Calculated properties

Calculations on ZnO with 12.5% cation-site Al doping compensated by 6.25% cation-site vacancies in the layered-hexagonal (h-BN-type) phase, layers held planar (σ = 0, single SQS configuration, Zn$_{39}$Al$_{6}$O$_{48}$) with r2SCAN+rVV10 (remark: the same calculation in HSE06 missed its lab check) yield a calculated band gap E$_{g}$ (counting any defect levels) of 1.61 eV. With r2SCAN meta-GGA, we obtain for Ce-doped rutile GeO$_{2}$ (P42/mnm) with 4.17% of the Ge sites substituted (1.5×10²¹ cm⁻³) (neutral dopants repeated periodically, r2SCAN lattice constants of the undoped host, site symmetry mmm (D$_{2h}$), SOC neglected) (remark: not checked against measurements; another form is close in energy, and other methods may prefer it) a ΔE$_{V}$ on doping (host-core aligned) of 0.011 eV, an unfolded spectral weight of the valence band maximum of 95 %, a Ce character at the top of the valence band of 0.0 %, a CBM shift upon doping, with host-core alignment of 0.276 eV, a remaining spectral weight at the bottom of the conduction band of 88 % and a Ce contribution to the conduction band minimum of 0.2 %. Calculations on the Si–N scission reaction between F⁻ and a water-solvated silicon nitride cluster (Si(OH)$_{3}$-NHSi(NH$_{2}$)$_{3}$) (3 additional explicit water molecules, 1 M etchant, associative pathway, not the lowest path found) with ωB97M-V/C-PCM//B3LYP-D4 (remark: this method missed its lab check; ωB97M-V's Si-N barriers are far below those from measured etch rates) yield a largest free energy barrier at 25 °C measured from the reactants or any preceding minimum of 75.2 kJ mol⁻¹. With r2SCAN+rVV10, we obtain for the reaction Si-O + HCl → Si-Cl + H-O of one molecule with one Si-O bond in amorphous Si$_{40}$O$_{70}$ (SiOₓ, x = 1.75) (at one typical 1.62 Å bond of the attacked SiO4 unit, leaving O shared by 2 Si with a bond angle of 127°, molecule adjacent prior to reaction) (remark: the glass is a bond-switching model) a net Bader charge of the silicon atom under attack of 3.26 e, a net atomic charge of the leaving O from Bader analysis of -1.63 e, a net Bader charge on the reacting molecule's Cl of -0.34 e and a transferred-H Bader charge of 0.34 e. Calculations on O$_{2}$* → 2 O* on the Si-terminated (112) surface of tetragonal WSi$_{2}$ with 12.9 preadsorbed O atoms per nm² (A = 1.24 nm²) with r2SCAN+rVV10//rev-vdW-DF2 (remark: the same calculation in rev-vdW-DF2 missed its lab check on clean surfaces' barriers; the surface itself rearranges; the layer rearranges into a higher form than its reference, and a lower one may exist; may include a further rebuilding of the surface) yield a reverse activation energy relative to the separately adsorbed products of 5.06 eV. Calculations on TaAl$_{3}$ (tantalum trialuminide) in I4/mmm, no. 139 (D0₂₂, (001)[010] shear, other stress components relaxed) with r2SCAN meta-GGA (remark: past the first instability in r2SCAN) yield an effective elastic constant of the slowest sound wave at shear strain γ = 24.5% of 10.2 GPa. With HISS, we obtain for a complex of a nitrogen atom occupying an oxygen lattice site and an oxygen vacancy in monoclinic hafnia in P2$_{1}$/c, no. 14 (O sites: CN = 4 to Hf, d$_{avg}$ = 2.20 Å, and CN = 3 to Hf, d$_{avg}$ = 2.08 Å, M = 1 μB (q = 0), 0 μB (q = -1), metastable at q = -1) (remark: such values missed their lab check) a vertical emission energy for radiative capture of an electron by the defect in charge state 0 of 0.37 eV and a vertical defect-to-conduction-band transition energy, initial charge -1 of 2.50 eV. With ωB97X-D3(BJ), we obtain for the TS of the protolysis PtF$_{6}$(g) + CH$_{3}$C(O)OH(g) → Pt(CH$_{3}$C(O)O)F$_{5}$(g) + HF(g) (triplet PES) a length of the breaking Pt–F bond of 2.44 Å, a MBO(Pt–F) for the breaking bond of 0.21, a length of the breaking H–O bond of 5.32 Å, a MBO(H–O) for the breaking bond of 0.00, a length of the forming Pt–O bond of 2.74 Å and a Pt–O Mayer bond order (forming bond) of 0.11. With r2SCAN meta-GGA, we obtain for Hf_Ga-substituted α-Ga$_{2}$O$_{3}$ (R-3c) at an Hf fraction of 1.56% on the Ga site, 6.5×10²⁰ cm⁻³ (neutral dopants arranged periodically, cell fixed to the undoped r2SCAN cell) (remark: not checked against measurements) an average relative lattice constant change expected on relaxing the supercell of 0.290 %, a stress-free strain along c of 0.286 %, a relative linear expansion perpendicular to c expected on cell optimization of 0.291 %, a linear lattice dilation per unit dopant density of 4.47 Å^3 and a calculated strain-induced band-gap shift (dopant lattice strain only) of -0.097 eV. With RPBE//rev-vdW-DF2, we obtain for Rh(chd)(ads) + O(ads) → Rh(ads) + cyclo[CH(O)CHCH$_{2}$CH$_{2}$CHCH](ads) on Rh(100) (chd: 1,3-cyclohexadiene) (remark: this method puts whole depositions too far uphill) a reaction energy relative to isolated adsorbed species, without coadsorbate interactions of 0.60 eV. With binary-encounter-Bethe (BEB) theory on Hartree-Fock orbitals with an ωB97M-V threshold, we obtain for gaseous BBr3(PMe3) (name: tribromo(trimethylphosphine)boron) (remark: this method missed its lab check) a maximum total electron-impact ionization cross section of 25.4 Å². Calculations on an F atom (in C5HF6O2; bonded to C; F-C 1.33 Å; one of 3 alike) of reacted hexafluoroacetylacetone (enol) (split into C5HF6O2 (on Ga and O) and H (on O)) on bare β-Ga2O3(010) (coverage 0.73 per nm²) with HSE06 ΔSCF on r2SCAN+rVV10 geometries (remark: not checked against measurements; the surface is metastable, as it has a lower form; other products may be lower) yield a F 1s chemical shift relative to F bonded to C in gas-phase Hhfac, mean over 3 alike atoms of -0.27 eV. Calculations on the reaction Mo(CH2CHCH2)Cp(CO)2(g) + 7 O2(g) → Mo(s) + 6 CO2(g) + 4 CO(g) + 5 H2(g) with rev-vdW-DF2 (remark: this method missed its lab check, putting depositions too far uphill) yield a reaction energy without zero-point or thermal corrections of -23.54 eV, a reaction free energy at 200 °C with each gas at 1 bar of -28.75 eV, a reaction free energy at 300 °C with each gas at 1 bar of -29.65 eV and a reaction free energy at 400 °C with each gas at 1 bar of -30.56 eV. Calculations on an ordered monolayer of the alkene C12H7F17 (Si-H* + R-CH=CH2 → Si-CH2CH2R*, R = 1H,1H,2H,2H-perfluorodecyl) on H/Si(110) (1 ML, on-top sites) (1-molecule cell, 2.39 molecules/nm²) with BEEF-vdW on rev-vdW-DF2 geometries (remark: this kind of calculation missed its lab check; such changes were mostly too negative) yield a coating-induced vacuum level shift without band bending of -0.23 eV. With LAK on r2SCAN geometries, we obtain for an O atom (bonded to 1 In and 3 Zn; 3.54 Å from the defect) at interstitial H (charge +1; as a hydroxyl; nearest metals Zn at 2.4 Å, Zn at 2.5 Å, Zn at 2.6 Å, Zn at 2.7 Å and In at 2.7 Å) in amorphous oxide of In and Zn in the atomic ratio 1:2 (remark: such values missed their lab check; a learned potential made the glass) a ¹⁷O quadrupole coupling C_Q (eQV_zz/h) of -1.40 MHz. Calculations on the reaction CH3OH* → CH3O* + H* on Ru(10-15) precovered with 1.8 PhEt per nm² (1.69 nm² cell, PhEt: ethylbenzene) with harmonic transition-state theory on rev-vdW-DF2 (remark: this method missed its lab check on clean surfaces' barriers; any barrier to entering the layer is left out) yield a decadic logarithm of the reactive sticking coefficient at 300 °C in the absence of blocking by the layer of -0.2.